Ge, (N_Ge + Hᵢ) complex, at the measured lattice, charge 0, C3v symmetry, local vibrational mode: the 3rd highest of 4 by r2SCAN -> KE(defect N)/KE(mode) 0.83, KE(defect H)/KE(mode) 0.06, angle between ⟨111⟩ and the displacement of the defect N atom 0 degrees
surface reaction CHCHCHCHCH_ads → CHCHCHCCH_ads + H_ads on NiSi(010) terminated by both Ni and Si atoms (axis convention b < a < c) by harmonic transition-state theory on r²SCAN+rVV10//rev-vdW-DF2 (remark: the same calculation in rev-vdW-DF2 missed its lab check on barriers) -> log10 of the reverse rate constant in s⁻¹ at 300 °C, per site at unit coverages 1.6
a free-standing (110) film of 6 cation layers cut from tetragonal (P42/nmc) ZrO2, indexed on a 3.6 × 3.6 × 5.2 Å cell, with 2 × (O replaced by NH) on each face per 26 Å² cell by r²SCAN+rVV10 (remark: not checked against measurements; it may have no barrier to the lower form; sensitive to the arrangement of H; only metastable; the k-mesh can miss a band edge) -> E_vac − E_VBM averaged over both surfaces 5.67 eV, mean electron affinity of the two faces 2.42 eV, computed E_g (counting any surface states) 3.2 eV
gas-phase dissociation SiMe2(NC4H8)⁻ → SiMe2 + NC4H8⁻, ligand: pyrrolidino by ωB97M-V//ωB97X-D3(BJ) (remark: not checked against measurements) -> 0 K dissociation energy 3.17 eV
amorphous HfO₂ surface bearing 6.7 OH groups per nm², reaction O-H* + Hf(NMe2)4 → O-Hf(NMe2)3* + HNMe2 (Hf(NMe2)4 = tetrakis(dimethylamido)hafnium) at a full inhibitor layer of hexamethyldisilazane (bound by SiMe3(NHSiMe3) + H* → SiC3H9* + SiC3H11N; 2.5 per nm²), 1.19 nm² periodic slab, gas held at 10 Pa by transition-state theory on HSE06-D3(BJ)//r²SCAN+rVV10 (remark: not checked against measurements; a surface atom is drawn up, over an unknown barrier; one patch of a glass that a learned potential made; the top may be a constrained point on the way into the layer; with estimated vibrations) -> log10 k_r (reverse reaction, k_r in s⁻¹) at 250 °C 4.7
a shorted capacitor of polar (Pca21) Hf0.5Zr0.5O2 (001) between Ir(110) electrodes, 8 cation planes thick, ordered alloy, fcc Ir strained to fit the film, abrupt single-domain model, polarization counted from cubic fluorite, polarized from bottom to top, with one O moved from the film's outermost layer into the electrode at the top interface, one per 79 Å², neutral cell, planes counted from the interface that the polarization points away from by r²SCAN+rVV10 (remark: not checked against measurements; an electrode reconstructed; the defect is spread over several sites) -> DOS at the Fermi level in cation layer 7 0.0042 per eV per cation, DOS at the Fermi level in cation layer 8 0.084 per eV per cation
LuPb₃ in Pm-3m, r2SCAN-optimized geometry by LAK -> areal ballistic conductance for transport normal to the (001) plane 0.766 ×10¹⁵ S/m², areal ballistic conductance for transport normal to the (110) plane 0.747 ×10¹⁵ S/m², areal ballistic conductance for transport normal to the (111) plane 0.745 ×10¹⁵ S/m²
amorphous indium-zinc oxide (1:3 In:Zn), O atom (neighbours Zn at 1.97 Å (which has 4 O), Zn at 2.00 Å (4 O), Zn at 2.05 Å (4 O), Zn at 2.16 Å (4 O); 1.97 Å from the defect) at an O vacancy (charge +2; the missing O was bonded to 2 In and 2 Zn; nearest metals Zn at 1.8 Å, Zn at 2.4 Å, In at 2.6 Å, Zn at 2.6 Å and In at 2.7 Å), broadening of 1 eV, energy axis shifted so the ZnO peak matches experiment by LAK with a full core hole on r²SCAN geometries (remark: not checked against measurements; a learned potential made the glass) -> X-ray absorption cross-section σ at O K-edge peak 1 of 4 1.02 Mb, O K-edge XANES peak height (absolute cross section, 2nd of 4 peaks) 0.79 Mb, σ_abs at the 3rd of 4 O K-edge peaks 0.50 Mb, absolute height of the 4th of 4 oxygen K-edge XAS peaks 0.46 Mb
gaseous InCl3(AsH3), name: (arsine)trichloroindium by binary-encounter-Bethe (BEB) theory on Hartree-Fock orbitals with an ωB97M-V threshold (remark: not checked against measurements) -> total ionization cross section at an incident electron energy of 12 eV 0.137 Å², total ionization cross section at an incident electron energy of 15 eV 2.26 Å², total ionization cross section at an incident electron energy of 20 eV 6.58 Å², total ionization cross section at an incident electron energy of 30 eV 12.1 Å², total ionization cross section at an incident electron energy of 50 eV 16.5 Å², total ionization cross section at an incident electron energy of 70 eV 17.2 Å²
Cu in Fm-3m, interstitial oxygen atom paired with a substitutional phosphorus atom on the copper site, supercell of 108 sites, pair distance 3.24 Å, 3 shared host neighbours, O with 6 neighbouring Cu by r2SCAN -> excess relaxation volume of the pair over the two separated defects combined 0.4 Å3, max. displacement of a matrix atom 0.20 angstrom, O Bader charge -1.16 e, closest O-Cu contact 1.96 angstrom, P Bader charge -0.56 e, closest P-Cu contact 2.41 angstrom
RbAg₅Se₃ in P4/nbm, r2SCAN-optimized geometry by r2SCAN (remark: its Fermi surface is small, so slight doping could change this greatly) -> resistivity–mean free path product for transport along a, constant-λ approximation 375 ×10⁻¹⁶ Ω m², resistivity–mean free path product for transport along c, constant-λ approximation 791 ×10⁻¹⁶ Ω m², ρ_0λ from the directionally averaged conductivity in the constant-mean-free-path approximation 455 ×10⁻¹⁶ Ω m²
β-Ga2O3 in C2/m, C on O's site, on the 4i site with 3 Ga neighbours at a mean 1.87 Å by r2SCAN -> d_min(C–O), q = +4 1.27 angstrom, Δr(C) from the lattice site, q = +4 1.60 angstrom, d_min(C–O), q = +3 1.20 angstrom, Δr(C) from the lattice site, q = +3 1.22 angstrom, d_min(C–O), q = +2 1.26 angstrom, Δr(C) from the lattice site, q = +2 1.05 angstrom
Si(100)-(2×1), with one H on each dimer atom, reaction Si-H* + SiMe3(NMe2) → Si-NMe2* + SiHMe3 (SiMe3(NMe2) = (dimethylamino)trimethylsilane), 1.18 nm² cell by r²SCAN+rVV10 -> length of the new Si-N bond in the product 1.73 angstrom
reaction MoOCl4(g) + 1/2 (CH3)3CNH2(g) → Mo(s) + 1/2 CH3CN(g) + CO(g) + 4 HCl(g) by CCSD(T) with measured sublimation enthalpies -> enthalpy of reaction at 298 K 1.50 eV
InGaZnO₄ in P2/m, (Al_Ga + Sn_Ga) complex, Ga and Zn ordered in rows, charge +1, atom: O with 1 Al at 1.83 Å, 1 Sn at 1.99 Å and 1 Zn at 2.03 Å, 1.8 Å from the defect by r2SCAN -> net Bader charge on O in the ground state -1.41 e, Bader charge difference Δq of O (defective minus pristine crystal) -0.11 e
the gas-phase dissociation SiH(NMe2)⁻ → SiH⁻ + NMe2 by ωB97M-V//ωB97X-D3(BJ) (remark: not checked against measurements; more diffuse functions might bind the anion more; the ion is at best metastable) -> 0 K dissociation energy 2.96 eV
surface reaction CH₃OH_ads → CH₂OH_ads + H_ads on single-crystal Ir(111) by r²SCAN+rVV10//rev-vdW-DF2 (remark: not checked against measurements) -> reaction energy for separately adsorbed reactants and products -0.32 eV
gaseous AlMe2(NiPr2), name: (diisopropylamido)dimethylaluminium by ωB97M-V//ωB97X-D3(BJ) -> energy change of the cation on relaxation from the neutral geometry -0.58 eV
gas-phase dissociative ionization e⁻ + GeMeBr3 → GeBr3 + CH3⁺ + 2 e⁻ by PBE0-D3(BJ)//ωB97X-D3(BJ) (remark: not checked against measurements) -> minimum energy thermochemically required for the reaction at 0 K 13.06 eV
bare (0001) β-Si₃N₄, Hf atom (in C9H24HfN3; bonded to 3 N, H and 2 C, and to N of the surface) of the adsorbed product of the step Hf(NEtMe)4 → Hf(NEtMe)3* + NEtMe*, adsorption density 0.67 nm⁻² by PBEsol ΔSCF on r²SCAN+rVV10 geometries (remark: not checked against measurements; the surface is metastable, as it has a lower form; the product may have lower forms; less sure, as electrons probably drifted into a level that the hole pulls down; less sure for a transition metal in a compound) -> ΔBE(Hf 4f7/2) vs. Hf bonded to 4 N in Hf(NEtMe)4(g) 2.49 eV
interstitial H in amorphous In-Zn oxide (In:Zn = 2:1), 168-atom sample no. 1, Fermi level at the conduction band minimum, against ½H2 by HISS (remark: a learned potential made the glass; the activation energy is too high, to judge by measurements) -> combined formation (lowest) and long-range migration energy, E_f + E_b, in the +1 charge state 0.20 eV
o-HfO₂ (Pca2₁, polar) with 1.56% of O sites vacant and uncompensated, +2% biaxially strained (111) film, modeled with a cell of Hf₃₂O₆₃ by r²SCAN+rVV10 -> mean Bader net atomic charge on hafnium 2.70 e, mean Bader net atomic charge on oxygen -1.37 e
amorphous SiO₂ with a methylated surface, used as a model of SiOCH, having 2.8 Si-CH₃ and 1.4 OH per square nanometer, reaction O-H* + SiMe3(NEt2) → O-SiMe3* + HNEt2 (SiMe3(NEt2) = (diethylamino)trimethylsilane), 1.45 nm² periodic slab, gas held at 10 Pa by transition-state theory on optB88-vdW//r²SCAN+rVV10 (remark: r2SCAN+rVV10 missed its lab check on sticking probabilities; one patch of a glass that a learned potential made; the slab may have a lower form) -> log10 of the net turnover frequency in s⁻¹ at 150 °C, neglecting competing reactions 2.7, log10 of the net turnover frequency in s⁻¹ at 250 °C, neglecting competing reactions 1.6, log10 of the net turnover frequency in s⁻¹ at 350 °C, neglecting competing reactions 0.9, log10 of the net turnover frequency in s⁻¹ at 450 °C, neglecting competing reactions 0.3
α-Al₂O₃ in R-3c, Si_O center by r²SCAN with HSE06 band edges (remark: an unsure finite-size correction) -> zero-phonon line (ZPL) for hole capture at q = +3 4.36 eV, lattice relaxation energy for hole capture by the +3 charge state 1.34 eV, mean phonon energy ħω for hole capture at q = +3 83 meV, lower bound on the Huang–Rhys factor S for hole capture in charge state +3 16.2, classical hole capture barrier from the configuration coordinate diagram (initial charge +3) 1.70 eV, spectral width of the emission at T = 300 K (h⁺ capture, initial q = +3) 0.82 eV